{"compound": "MoNb2Ru", "space_group": "Fm-3m, no. 225", "system": "point defect W_Mo, site fraction 1/8", "method": "r2SCAN+rVV10", "density of states N(E) averaged over approximately EF ± 0.4 eV [states/eV per atom]": 0.451}
{"compound": "CaPd4Ga6", "space_group": "P-6m2", "method": "HISS", "computed energy gap [eV]": 0.00}
{"compound": "Sr2Ca6RhAg", "space_group": "Fm-3m", "method": "SG4", "density of states N(E) averaged over approximately EF ± 0.4 eV [states/eV per atom]": 0.782}
{"compound": "Ga15NiSb16", "space_group": "I-43m, no. 217", "method": "DFT-LDA", "remark": "doubtful: the moment doesn't fit the electron count, so bands are partly filled on this k-mesh", "largest atomic spin magnetic moment [μ_B]": 0.710}
{"compound": "ordered BaS0.25Se0.75", "space_group": "Pmmm, no. 47", "method": "GGA-PBEsol", "GH [GPa]": 23.53, "polycrystalline Young's modulus (Hill) [GPa]": 59.40, "Poisson's ratio (Hill)": 0.262}
{"compound": "Cl6Cs2InK", "space_group": "Fm-3m, no. 225", "system": "(110) surface plane, t_film = 11.5 Å", "method": "HSEsol+SOC", "VBM depth below vacuum [eV]": 7.58}
{"compound": "GaInS3", "space_group": "P6_1, no. 169", "system": "point defect V_S^0 (site 2 of 3), 30-atom simulation cell, with respect to the elemental phases", "method": "GGA-PBEsol", "defect formation enthalpy ΔHf [eV]": 2.00}
{"compound": "Ca3BPO3", "space_group": "P63/mmc", "system": "Al substituting for B, 1 in 6", "method": "HSE", "substitution energy E_sub [eV]": 1.71}
{"compound": "CuIr", "space_group": "P4/nmm, no. 129", "method": "PET-OMat-S (machine-learned potential)", "elastic modulus C44 [GPa]": 120.7, "Poisson's ratio (Hill)": 0.291, "vL (polycrystal) [km s⁻¹]": 4.650, "isotropic aggregate VS [km s⁻¹]": 2.526, "Debye characteristic temperature from elastic data [K]": 353.7}
{"compound": "hexagonal close-packed Ni", "system": "point defect Cu_Ni, site fraction 1/36", "method": "PET-OMat-S (machine-learned potential)", "substitution energy E_sub [eV]": 0.16}
{"compound": "Ta3CrAl2C2", "space_group": "P3m1", "system": "neutral Ta-on-Cr antisite, 32-atom cell, from the pure elements", "method": "HSE", "remark": "doubtful: it includes the strain energy of another functional's geometry", "defect formation enthalpy ΔHf [eV]": -1.89}
{"compound": "BaTiPN", "space_group": "P4/nmm", "method": "HSE", "remark": "doubtful: it includes the strain energy of another functional's geometry", "excess enthalpy over a mechanical mixture of P4/nmm BaTiN2 and P4/nmm BaTiP2 [meV/atom]": 152.3}
{"compound": "CHf6N5", "space_group": "Cmmm, no. 65", "method": "PET-MAD-S 1.6 (machine-learned potential)", "GH [GPa]": 146.9, "polycrystalline Young's modulus (Hill) [GPa]": 365.5, "Poisson's ratio (Hill)": 0.244, "vL (polycrystal) [km s⁻¹]": 5.660, "isotropic aggregate VS [km s⁻¹]": 3.293, "Debye characteristic temperature from elastic data [K]": 478.1}
{"compound": "Fe2Ni5", "space_group": "R-3m", "system": "(11-20) surface, 3.7 Å film", "method": "GGA-PBEsol", "vacuum work function [eV]": 4.47}
{"compound": "Ga2O7Si2", "space_group": "C2/m, no. 12", "system": "point defect Pb_Ga, site fraction 1/8", "method": "DFT-LDA", "computed maximum bandgap in the neighbourhood of the Fermi energy [eV]": 2.387, "computed occupied-unoccupied gap [eV]": 0.000}
{"compound": "Ga4Ir2Sc", "space_group": "R-3m, no. 166", "method": "mBEEF", "density of states N(E) averaged over approximately EF ± 0.4 eV [states/eV per atom]": 0.440}
{"compound": "Au2CuSc3", "space_group": "P4/mmm, no. 123", "method": "HSE", "remark": "doubtful: it includes the strain energy of another functional's geometry", "ΔHf [eV/atom]": -0.67}
{"compound": "Al5Fe2Ti", "space_group": "I4/mmm, no. 139", "method": "WC", "density of states N(E) averaged over approximately EF ± 0.4 eV [states/eV per atom]": 0.734, "spin polarization around the Fermi energy [%]": -57.51, "largest atomic spin magnetic moment [μ_B]": 1.975}
{"compound": "Cd6SnSi5P9As3", "space_group": "P1", "system": "middle pair", "method": "SOGGA11", "remark": "doubtful: it includes the strain energy of another functional's geometry", "pair association energy (negative favors association) [eV]": -0.071}
{"compound": "Pt2SSe2Te", "space_group": "P2_1, no. 4", "system": "sheet, 3 layers thick", "method": "r2SCAN+rVV10", "electron effective mass m* [m₀]": 0.76}
{"compound": "Cr6N2AsP", "space_group": "I-42m", "method": "DFT-LDA", "density of states N(E) averaged over approximately EF ± 0.4 eV [states/eV per atom]": 1.024, "largest atomic spin magnetic moment [μ_B]": 0.000}
{"compound": "Y2Sc4P2As3Sb", "space_group": "Cm", "method": "r2SCAN-L", "remark": "doubtful: it includes the strain energy of another functional's geometry", "ΔHf [eV/atom]": -1.49}
{"compound": "Eu2O2S", "space_group": "P-3m1", "system": "(10-11) surface, 11.9 Å film", "method": "DFT-LDA", "remark": "doubtful: it includes the strain energy of another functional's geometry", "specific surface energy [J/m²]": 1.48}
{"compound": "Cu2GaZr", "space_group": "P6_3/mmc, no. 194", "method": "GGA-PBEsol", "density of states N(E) averaged over approximately EF ± 0.2 eV [states/eV per atom]": 0.435, "GH [GPa]": 65.65, "polycrystalline Young's modulus (Hill) [GPa]": 171.0, "elastic modulus C11 [GPa]": 232.9, "elastic modulus C12 [GPa]": 109.1, "elastic modulus C13 [GPa]": 94.24}